* HfTiS4 (P2/m, monoclinic), free-standing 2D crystal, 1L: r²SCAN+D3(BJ) hole eff. mass (directional harmonic avg.) 0.218 mₑ